Calculated properties

| crystal | system | functional | remark | result |
|---|---|---|---|---|
| otherwise H-passivated Si(001)-(2×1) surface | band of the antisymmetric Ge-H stretch of GeH3 bonded to Ge (4 modes per cell) at the reacting site after the step Ge2H6(g) → GeH3* + GeH3* (at the two atoms of one dimer (bare Ge and bare Ge)), 2.4 nm² supercell | PBEsol | the product may have lower forms | avg. bond length (stretching bonds) 1.536 Å |
| H-terminated Ge(100)-(2×1) (one H per dimer atom) | band of the symmetric C-H stretch of CH2 bonded to C and N (2 modes per cell) at the reacting site after the step Ge-H* + Hf(NEtMe)4 → Ge-Hf(NEtMe)3* + HNEtMe, 1.3 nm² supercell | r²SCAN+rVV10 | the product may have lower forms | avg. bond length (stretching bonds) 1.104 Å; longitudinal Cartesian force constant between the bonded atoms 26.6 eV/Å² |
| aminated monoclinic HfO2(001), with 3.8 bridging NH2 and 3.8 bridging OH per nm² | band of the antisymmetric Hf-O stretch of OH bonded to two Hf (mixed with the skeletal bend at Hf bonded to N and six O; 4 modes per cell), 1.1 nm² supercell | PBEsol | - | avg. bond length (stretching bonds) 2.147 Å |
| hydroxylated (101) face of α-cristobalite SiO₂ with 4.9 OH nm⁻² present as single silanols | band of the Si-O stretch of OH bonded to Si (mixed with the bend of OH bonded to Si; motion of the slab's own bonds; 4 modes per cell) at the reacting site before the step O-H* + InMe3 → O-InMe2* + CH4, 1.6 nm² supercell | PBEsol | - | avg. bond length (stretching bonds) 1.641 Å |
| β-Si3N4(0001) with 6.0 NH2 and 6.0 NH per nm² | band of the Si-N stretch of NH2 bonded to Si (mixed with the motion of the slab's own bonds; one mode per cell) at the reacting site before the step N-H* + SiMe3Cl → N-SiMe3* + HCl, 1.5 nm² cell | r²SCAN+rVV10 | - | avg. bond length (stretching bonds) 1.728 Å; longitudinal Cartesian force constant between the bonded atoms 20.2 eV/Å²; band composition (share of the assigned motion) 69 % |
| zinc-blende ZnS(110), with one H2S for each top Zn, a third of them split into SH and H | band of the S-H stretch of SH bonded to three Zn (2 modes per cell), 1.2 nm² cell | rev-vdW-DF2 | - | avg. bond length (stretching bonds) 1.365 Å |
| amorphous InGaZnO4 with 6.9 OH per nm² | band of the O-H stretch of OH bonded to Ga and In (2 modes per cell), 1.2 nm² cell | rev-vdW-DF2 | one small patch, and a learned potential made the glass | avg. bond length (stretching bonds) 0.974 Å |
| uncovered (0001) face of ruthenium | band of the B-Cl stretch of Cl bonded to B and Ru (mixed with the Ru-B stretch of B bonded to two Cl and three Ru; one mode per cell) at the reacting site after the step BCl3 → BCl2* + Cl*, 1.0 nm² supercell | r²SCAN+rVV10 | the product may have lower forms | avg. bond length (stretching bonds) 1.885 Å; longitudinal Cartesian force constant between the bonded atoms 6.2 eV/Å²; band composition (share of the assigned motion) 47 % |